## Al3BN4 (space group P-43m, no. 215), -0.5% biaxial strain in the (110) plane
PET-OMat-S (machine-learned potential) results
volume: 9.3 Å³/atom

## ordered PbSi0.5Ge1.5 (space group Cm, no. 8), on the lattice of Sn2SiGe3
DFT-LDA results
remark: without LO-TO splitting
top optical phonon: 394 cm-1

## CH3Cl (space group Cmc21), at 6 GPa
r2SCAN+D3(BJ) results
volume: 8.8 Å³/atom

## InAl5As6 (space group R3, no. 146)
MVS results
theoretical smallest direct gap: 2.689 eV